crystal  space group  method  result
rhombohedral BiScSe2  R-3m, No. 166  r2SCAN+rVV10  resistivity–mean free path product along the worst axis 944 ×10⁻¹⁶ Ω m²
orthorhombic Hf4Co3Cu  Pmm2, No. 25  r2SCAN  bandgap calculated with spin–orbit coupling (SOC) 0.00 eV